vdW-DF-cx predicts that Ga2Ni2Ba [I4/mmm] (remark: doubtful: it relaxed to a cell whose proportions differ from the given one's by over 8%) has a volume per atom of 18.4 Å3/atom.
PET-OMat-S (machine-learned potential) predicts that Ag3Sc2Ba [P4/mmm] has a shear modulus (VRH average) of 19.93 GPa, a modulus of elasticity (Hill average) of 53.06 GPa, an elastic tensor component C11 of 66.43 GPa, an elastic tensor component C12 of 44.98 GPa, an elastic tensor component C13 of 40.59 GPa and an elastic tensor component C33 of 88.67 GPa.